Calculated properties

* gaseous Zr(NMe2)3(SMe), name: tris(dimethylamido)(methanethiolato)zirconium: ωB97X-D3(BJ) ∠(N–Zr–S)_max 112 deg